Task: estimate the HSE06@PBE result for Al2S3 in No. 167 (+1.5% biaxial strain in the (0001) plane).
Answer: theoretical minimum direct band gap 3.778 eV
When unstrained Al2S3 (P61) is measured, the band gap is 4.1 eV.

Task: estimate the HSE06@PBE result for CuPt-ordered InGaP2 in R3m (-1% biaxial strain in the (0001) plane).
Answer: theoretical minimum direct band gap 1.314 eV
As measured, unstrained Ga0.5In0.5P (CuPt-ordered, R3m) has a band gap of 1.85 eV (298 K, ordered alloy, smallest gap observed).

Q: What does rev-vdW-DF2 give for MoWSe2Te2 in No. 187?
A: The theoretical minimum direct band gap is 0.453 eV.

Q: What does DFT (PBE) give for zinc blende SiGe?
A: The theoretical minimum direct band gap is 1.721 eV.